First-principles data

PBEsol ΔSCF on r2SCAN+rVV10 geometries gives a Si atom (bonded to 4 F, and to N of the surface) of intact adsorbed SiF4 on pristine GaN (10-10) facet (θ = 1.01 nm⁻²) (remark: its lab check passed, but had no case like this; partly dissociated, with a bond stretched by over 18%) a core-level Si 2p3/2 binding energy (from the vacuum level of the adsorbate-free surface, calibrated to one measured line) of 108.37 eV.

HSE06 ΔSCF on r2SCAN+rVV10 geometries predicts that a surface Si atom (bonded to 3 O, and to S of the adsorbate; 1.0 Å below the adsorbate-free surface's top heavy atom) beside reacted atomic S (turned into HOS (with OH from the slab, on Si)) on α-quartz SiO2(0001) with 9.7 geminal silanols per nm² (coverage 0.70 per nm²) (remark: its lab check passed, but had no case like this; other products may be lower) has a core-level Si 2p3/2 binding energy (from the vacuum level of the adsorbate-free surface, calibrated to one measured line) of 108.33 eV and a core-level Si 2p3/2 binding-energy shift (relative to the substrate's own line) of -0.41 eV.

PBEsol ΔSCF on r2SCAN+rVV10 geometries predicts that a Si atom (bonded to 2 H and 2 N) of intact adsorbed SiH2(NHtBu)2 on 0.25 ML O(hcp)/Ru(0001)-(2×2) (θ = 0.57 nm⁻²) (remark: its lab check passed, but had no case like this; at best metastable, as a reacted form is lower) has a core-level Si 2p3/2 binding energy (from the Fermi level, calibrated to one measured line) of 100.67 eV.

r2SCAN ΔSCF on r2SCAN+rVV10 geometries predicts that a surface Si atom (bonded to 3 Si, and to Hf of the adsorbate; 1.0 Å below the adsorbate-free surface's top heavy atom) beside intact adsorbed HfCl4 on bare Si(111), with adatoms and rest atoms (2×2) (coverage 0.65 per nm²) (remark: its lab check passed, but had no case like this; the real surface's full reconstruction is left out; partly dissociated, with a bond stretched by over 18%; at best metastable, as a reacted form is lower) has a core-level Si 2p3/2 binding energy (from the vacuum level of the adsorbate-free surface, calibrated to one measured line) of 103.78 eV, a core-level Si 2p3/2 binding-energy shift (relative to the substrate's own line) of -0.29 eV, an initial-state part of the Si 2p3/2 shift (relative to the substrate's own line) of -0.38 eV and a final-state (screening) part of the Si 2p3/2 shift (relative to the substrate's own line) of 0.09 eV.

r2SCAN ΔSCF on r2SCAN+rVV10 geometries predicts that a Si atom (in SiH; bonded to H, and to 3 Pt of the surface; one of 2 alike) of reacted Si2H6 (split into 2 × SiH (on Pt) and 4 × H (on Pt)) on pristine Pt(111) (θ = 0.94 nm⁻²) (remark: its lab check passed, but had no case like this; other products may be lower) has a core-level Si 2p3/2 binding energy (from the Fermi level, calibrated to one measured line) of 99.69 eV.

r2SCAN ΔSCF on r2SCAN+rVV10 geometries predicts that a surface Si atom (bonded to 4 Ti and 2 Si, and to 2 C and Co of the adsorbate; level with the adsorbate-free surface's top heavy atom) beside intact adsorbed dicobalt hexacarbonyl tert-butylacetylene on bare C54-phase TiSi2(001) (θ = 0.64 nm⁻²) (remark: its lab check passed, but had no case like this; the thin slab distorts; the surface is metastable, as it has a lower form; partly dissociated, with a bond stretched by over 18%) has a core-level Si 2p3/2 binding energy (from the Fermi level, calibrated to one measured line) of 99.68 eV, a core-level Si 2p3/2 binding-energy shift (relative to the substrate's own line) of 0.70 eV, an initial-state part of the Si 2p3/2 shift (relative to the substrate's own line) of 0.64 eV and a final-state (screening) part of the Si 2p3/2 shift (relative to the substrate's own line) of 0.06 eV.

PBEsol ΔSCF on r2SCAN+rVV10 geometries predicts that a Si atom (in H5Si2; bonded to 3 H and Si) of reacted Si2H6 (split into H5Si2 (on O) and H (on Ga)) on β-Ga2O3 (010) surface without adsorbates (θ = 0.73 nm⁻²) (remark: its lab check passed, but had no case like this; the surface is metastable, as it has a lower form; other products may be lower) has a core-level Si 2p3/2 binding energy (from the vacuum level of the adsorbate-free surface, calibrated to one measured line) of 106.75 eV.

HSE06 ΔSCF on r2SCAN+rVV10 geometries gives a surface Si atom (bonded to 4 N; 0.6 Å below the adsorbate-free surface's top heavy atom; one of 3 alike) beside intact adsorbed SiMe3(NMe2) on bare β-Si3N4(10-10) (coverage 0.76 per nm²) (remark: its lab check passed, but had no case like this; a bond of the surface opens) a core-level Si 2p3/2 binding energy (from the vacuum level of the adsorbate-free surface, calibrated to one measured line) of 108.32 eV and a core-level Si 2p3/2 binding-energy shift (relative to the substrate's own line) of 0.88 eV.